DFT results

compound & symmetry & method & formation energy from the elements [eV per atom] \\
\hline
NiRhW$_2$ & Pmm2, #25 & HSE06 & 0.01 \\